Computed values

crystal, space group, theory, result
SrMg6Zn6, Immm, r²SCAN, resistivity rise at 300 K 0.36 % per K; resistivity at 77 K 2.3 μΩ cm; resistivity of 8nm wire along best of three axes at 300 K 19 μΩ cm; current weighted mean free path at 300 K 11 nm; Drude lifetime at 300 K 13 fs; electronic thermal conductivity by Wiedemann Franz at 300 K 55 W/(m K)
Ho-Ru-Ga compound HoRuGa3, Pm-3m, r²SCAN, resistivity rise at 300 K 0.35 % per K; resistivity at 77 K 6.4 μΩ cm; resistivity of 8nm wire along best of three axes at 300 K 67 μΩ cm; current weighted mean free path at 300 K 6.4 nm; Drude lifetime at 300 K 11 fs; electronic thermal conductivity by Wiedemann Franz at 300 K 21 W/(m K)
Mg-Ir-Cu compound Mg4IrCu, I422, PBEsol with spin–orbit coupling, resistivity rise at 300 K 0.36 % per K; resistivity at 77 K 3.4 μΩ cm; resistivity of 8nm wire along best of three axes at 300 K 58 μΩ cm; current weighted mean free path at 300 K 19 nm; Drude lifetime at 300 K 39 fs; electronic thermal conductivity by Wiedemann Franz at 300 K 35 W/(m K)
Mo-Al compound MoAl5, P6322, r²SCAN, resistivity rise at 300 K 0.41 % per K; resistivity at 77 K 0.93 μΩ cm; resistivity of 8nm wire along best of three axes at 300 K 37 μΩ cm; current weighted mean free path at 300 K 22 nm; Drude lifetime at 300 K 29 fs; electronic thermal conductivity by Wiedemann Franz at 300 K 62 W/(m K)
RhAs, Pnma, r²SCAN, resistivity rise at 300 K 0.36 % per K; resistivity at 77 K 9.1 μΩ cm; resistivity of 8nm wire along best of three axes at 300 K 58 μΩ cm; current weighted mean free path at 300 K 4.4 nm; Drude lifetime at 300 K 9.0 fs; electronic thermal conductivity by Wiedemann Franz at 300 K 13 W/(m K)
TmH2 (thulium hydride), Fm-3m, r²SCAN, resistivity rise at 300 K 0.40 % per K; resistivity at 77 K 2.4 μΩ cm; resistivity of 8nm wire along best of three axes at 300 K 25 μΩ cm; current weighted mean free path at 300 K 10 nm; Drude lifetime at 300 K 13 fs; electronic thermal conductivity by Wiedemann Franz at 300 K 51 W/(m K)
C15 LaNi2, Fd-3m, r²SCAN, resistivity rise at 300 K 0.35 % per K; resistivity at 77 K 6.8 μΩ cm; resistivity of 8nm wire along best of three axes at 300 K 43 μΩ cm; current weighted mean free path at 300 K 5.0 nm; Drude lifetime at 300 K 11 fs; electronic thermal conductivity by Wiedemann Franz at 300 K 22 W/(m K)
B2 TcTi, -, r²SCAN, resistivity rise at 300 K 0.38 % per K; resistivity at 77 K 0.95 μΩ cm; resistivity of 8nm wire along best of three axes at 300 K 15 μΩ cm; current weighted mean free path at 300 K 8.0 nm; Drude lifetime at 300 K 10 fs; electronic thermal conductivity by Wiedemann Franz at 300 K 90 W/(m K)
Mg-In compound Mg2In, P-62m, r²SCAN, resistivity rise at 300 K 0.35 % per K; resistivity at 77 K 2.6 μΩ cm; current weighted mean free path at 300 K 12 nm; Drude lifetime at 300 K 9.7 fs; electronic thermal conductivity by Wiedemann Franz at 300 K 56 W/(m K); plasma energy 6.2 eV
Hf2ZrN (hafnium zirconium nitride), Cmmm, PBEsol with spin–orbit coupling, resistivity rise at 300 K 0.39 % per K; resistivity at 77 K 3.1 μΩ cm; resistivity of 8nm wire along best of three axes at 300 K 33 μΩ cm; current weighted mean free path at 300 K 8.9 nm; Drude lifetime at 300 K 17 fs; electronic thermal conductivity by Wiedemann Franz at 300 K 32 W/(m K)
YCu4Al8, I4/mmm, r²SCAN, resistivity rise at 300 K 0.39 % per K; resistivity at 77 K 1.6 μΩ cm; resistivity of 8nm wire along best of three axes at 300 K 33 μΩ cm; current weighted mean free path at 300 K 14 nm; Drude lifetime at 300 K 18 fs; electronic thermal conductivity by Wiedemann Franz at 300 K 54 W/(m K)
Ti-Mo-Ir compound Ti4MoIr3, I4/mmm, r²SCAN, resistivity rise at 300 K 0.37 % per K; resistivity at 77 K 5.3 μΩ cm; resistivity of 8nm wire along best of three axes at 300 K 42 μΩ cm; current weighted mean free path at 300 K 4.9 nm; Drude lifetime at 300 K 9.5 fs; electronic thermal conductivity by Wiedemann Franz at 300 K 22 W/(m K)
La-Mg-Zn-In compound LaMgZn2In, I-4m2, r²SCAN, resistivity rise at 300 K 0.35 % per K; resistivity at 77 K 4.1 μΩ cm; resistivity of 8nm wire along best of three axes at 300 K 36 μΩ cm; current weighted mean free path at 300 K 8.0 nm; Drude lifetime at 300 K 11 fs; electronic thermal conductivity by Wiedemann Franz at 300 K 34 W/(m K)
ScRu3C (scandium ruthenium carbide), Pm-3m, r²SCAN, resistivity rise at 300 K 0.38 % per K; resistivity at 77 K 1.8 μΩ cm; resistivity of 8nm wire along best of three axes at 300 K 36 μΩ cm; current weighted mean free path at 300 K 11 nm; Drude lifetime at 300 K 18 fs; electronic thermal conductivity by Wiedemann Franz at 300 K 52 W/(m K)
ZrTiTe4 (zirconium titanium telluride), P2/m, PBEsol with spin–orbit coupling, resistivity rise at 300 K 0.36 % per K; resistivity at 77 K 9.8 μΩ cm; resistivity of 8nm wire along best of three axes at 300 K 65 μΩ cm; current weighted mean free path at 300 K 5.1 nm; Drude lifetime at 300 K 9.8 fs; electronic thermal conductivity by Wiedemann Franz at 300 K 13 W/(m K)
Pd5TlAs, P4/mmm, r²SCAN, resistivity rise at 300 K 0.35 % per K; resistivity at 77 K 2.7 μΩ cm; resistivity of 8nm wire along best of three axes at 300 K 42 μΩ cm; current weighted mean free path at 300 K 26 nm; Drude lifetime at 300 K 33 fs; electronic thermal conductivity by Wiedemann Franz at 300 K 51 W/(m K)
B20 NiSi, -, r²SCAN, resistivity rise at 300 K 0.37 % per K; resistivity at 77 K 5.3 μΩ cm; resistivity of 8nm wire along best of three axes at 300 K 61 μΩ cm; current weighted mean free path at 300 K 6.8 nm; Drude lifetime at 300 K 16 fs; electronic thermal conductivity by Wiedemann Franz at 300 K 21 W/(m K)
Ta2C (tantalum carbide), Pnnm, r²SCAN, resistivity rise at 300 K 0.40 % per K; resistivity at 77 K 2.9 μΩ cm; resistivity of 8nm wire along best of three axes at 300 K 45 μΩ cm; current weighted mean free path at 300 K 12 nm; Drude lifetime at 300 K 21 fs; electronic thermal conductivity by Wiedemann Franz at 300 K 35 W/(m K)
Sr-Y-Rh compound SrYRh4, F-43m, r²SCAN, resistivity rise at 300 K 0.35 % per K; resistivity at 77 K 4.4 μΩ cm; resistivity of 8nm wire along best of three axes at 300 K 43 μΩ cm; current weighted mean free path at 300 K 5.6 nm; Drude lifetime at 300 K 9.6 fs; electronic thermal conductivity by Wiedemann Franz at 300 K 29 W/(m K)
Li2Nd2Si3 (lithium neodymium silicide), Cmcm, r²SCAN, resistivity rise at 300 K 0.38 % per K; resistivity at 77 K 7.4 μΩ cm; resistivity of 8nm wire along best of three axes at 300 K 100 μΩ cm; current weighted mean free path at 300 K 14 nm; Drude lifetime at 300 K 27 fs; electronic thermal conductivity by Wiedemann Franz at 300 K 13 W/(m K)
Ca-Ni-In compound CaNiIn2, Cmcm, r²SCAN, resistivity rise at 300 K 0.35 % per K; resistivity at 77 K 2.8 μΩ cm; resistivity of 8nm wire along best of three axes at 300 K 22 μΩ cm; current weighted mean free path at 300 K 10 nm; Drude lifetime at 300 K 15 fs; electronic thermal conductivity by Wiedemann Franz at 300 K 49 W/(m K)
Hf2AlN MAX phase, P63/mmc, r²SCAN, resistivity rise at 300 K 0.40 % per K; resistivity at 77 K 2.2 μΩ cm; resistivity of 8nm wire along best of three axes at 300 K 30 μΩ cm; current weighted mean free path at 300 K 8.7 nm; Drude lifetime at 300 K 14 fs; electronic thermal conductivity by Wiedemann Franz at 300 K 40 W/(m K)
YAgSb2 (yttrium silver antimonide), P4/nmm, r²SCAN, resistivity rise at 300 K 0.35 % per K; resistivity at 77 K 4.5 μΩ cm; resistivity of 8nm wire along best of three axes at 300 K 43 μΩ cm; current weighted mean free path at 300 K 10 nm; Drude lifetime at 300 K 9.5 fs; electronic thermal conductivity by Wiedemann Franz at 300 K 30 W/(m K)
Zr2GaGe3 (zirconium gallium germanide), Amm2, r²SCAN, resistivity rise at 300 K 0.37 % per K; resistivity at 77 K 2.9 μΩ cm; resistivity of 8nm wire along best of three axes at 300 K 28 μΩ cm; current weighted mean free path at 300 K 11 nm; Drude lifetime at 300 K 15 fs; electronic thermal conductivity by Wiedemann Franz at 300 K 35 W/(m K)
Ho2NiAs2 (holmium nickel arsenide), P63/mmc, r²SCAN, resistivity rise at 300 K 0.35 % per K; resistivity at 77 K 13 μΩ cm; resistivity of 8nm wire along best of three axes at 300 K 100 μΩ cm; current weighted mean free path at 300 K 8.0 nm; Drude lifetime at 300 K 17 fs; electronic thermal conductivity by Wiedemann Franz at 300 K 11 W/(m K)
Sr2NiCuSb2 (strontium nickel copper antimonide), P-6m2, PBEsol with spin–orbit coupling, resistivity rise at 300 K 0.35 % per K; resistivity at 77 K 4.5 μΩ cm; resistivity of 8nm wire along best of three axes at 300 K 29 μΩ cm; current weighted mean free path at 300 K 10 nm; Drude lifetime at 300 K 20 fs; electronic thermal conductivity by Wiedemann Franz at 300 K 30 W/(m K)
Pd5Se4 (palladium selenide), P21/c, PBEsol, resistivity rise at 300 K 0.35 % per K; resistivity at 77 K 6.8 μΩ cm; resistivity of 8nm wire along best of three axes at 300 K 59 μΩ cm; current weighted mean free path at 300 K 7.0 nm; Drude lifetime at 300 K 17 fs; electronic thermal conductivity by Wiedemann Franz at 300 K 19 W/(m K)
KCu2Se2 (potassium copper selenide), I4/mmm, r²SCAN, resistivity rise at 300 K 0.35 % per K; resistivity at 77 K 9.1 μΩ cm; resistivity of 8nm wire along best of three axes at 300 K 49 μΩ cm; current weighted mean free path at 300 K 5.4 nm; Drude lifetime at 300 K 15 fs; electronic thermal conductivity by Wiedemann Franz at 300 K 16 W/(m K)
Ti-Ir-In compound Ti2Ir3In2, R-3m, r²SCAN, resistivity rise at 300 K 0.36 % per K; resistivity at 77 K 3.1 μΩ cm; resistivity of 8nm wire along best of three axes at 300 K 36 μΩ cm; current weighted mean free path at 300 K 12 nm; Drude lifetime at 300 K 19 fs; electronic thermal conductivity by Wiedemann Franz at 300 K 38 W/(m K)
Ca-Mg-Pd compound CaMgPd, Pnma, r²SCAN, resistivity rise at 300 K 0.36 % per K; resistivity at 77 K 1.7 μΩ cm; resistivity of 8nm wire along best of three axes at 300 K 20 μΩ cm; current weighted mean free path at 300 K 18 nm; Drude lifetime at 300 K 24 fs; electronic thermal conductivity by Wiedemann Franz at 300 K 75 W/(m K)
SScTe, Cmcm, PBEsol with spin–orbit coupling, resistivity rise at 300 K 0.37 % per K; resistivity at 77 K 3.7 μΩ cm; resistivity of 8nm wire along best of three axes at 300 K 11 μΩ cm; current weighted mean free path at 300 K 8.8 nm; Drude lifetime at 300 K 13 fs; electronic thermal conductivity by Wiedemann Franz at 300 K 31 W/(m K)
La-Rh-In compound La3Rh2In3, C2/m, r²SCAN, resistivity rise at 300 K 0.34 % per K; resistivity at 77 K 15 μΩ cm; resistivity of 8nm wire along best of three axes at 300 K 84 μΩ cm; current weighted mean free path at 300 K 4.1 nm; Drude lifetime at 300 K 8.5 fs; electronic thermal conductivity by Wiedemann Franz at 300 K 11 W/(m K)